## Ti2ZnGe3 (Amm2, No. 38)
DFT-r2SCAN results
average interband dielectric loss factor ε″ over the 800–2500 nm band: 29

## Ru3Ir5 (I-4m2, No. 119)
DFT-r2SCAN results
average interband dielectric loss factor ε″ over the 800–2500 nm band: 52

## YCu8Ag3 (R3m)
DFT-r2SCAN results
average interband dielectric loss factor ε″ over the 800–2500 nm band: 56

## Mg2Pd8As (P4/mmm, No. 123)
DFT-r2SCAN results
average interband dielectric loss factor ε″ over the 800–2500 nm band: 33